DFT results

According to r2SCAN meta-GGA, La3 Sc1 [No. 221] (remark: doubtful) has a ΔH$_{mix}$ from the Fm-3m end members La and Sc of 7.819 meV/atom.